Simulation summary

Within PBEsol+D3(BJ), AgCuGa2Se4 in Amm2, No. 38 is found to have a ΔH_f of -0.30 eV atom⁻¹.